Simulation summary

1. free-standing (101) slab of polar orthorhombic (Pca21) ZrO₂ with 8 cation layers, P ∥ c, 4 H₂O(ads) per face and 1 H⁺ transferred (+ face → − face) per 37 Å² cell: r²SCAN+rVV10 (remark: not checked against measurements) d_1,2 (cation layers numbered from the P+ surface) 1.806 Å, d_2,3 (cation layers numbered from the P+ surface) 1.834 Å, d_3,4 (cation layers numbered from the P+ surface) 1.829 Å, d_4,5 (cation layers numbered from the P+ surface) 1.833 Å, d_5,6 (cation layers numbered from the P+ surface) 1.832 Å, d_6,7 (cation layers numbered from the P+ surface) 1.829 Å
2. a free-standing (111) film of 2 cation layers cut from monoclinic (P21/c) Hf0.5Zr0.5O2, Hf and Zr in alternate planes, with 4 H2O taken up on each face per 49 Å² cell: r²SCAN+rVV10 (remark: not checked against measurements; sensitive to the arrangement of H) separation of cation layers 1 and 2 (layer 1 at the face with the higher vacuum level) 2.835 Å
3. a free-standing (100) film of 6 cation layers cut from antipolar orthorhombic (Pbca) HfO2, indexed on a 10.0 × 5.2 × 5.0 Å cell, with 1 HF taken up on each face per 26 Å² cell: r²SCAN+rVV10 (remark: not checked against measurements) cation sublattice layer spacing L1–L2 (L1 at the surface, both faces averaged) 2.295 Å, cation sublattice layer spacing L2–L3 (L1 at the surface, both faces averaged) 2.690 Å, cation sublattice layer spacing L3–L4 (L1 at the surface, both faces averaged) 2.298 Å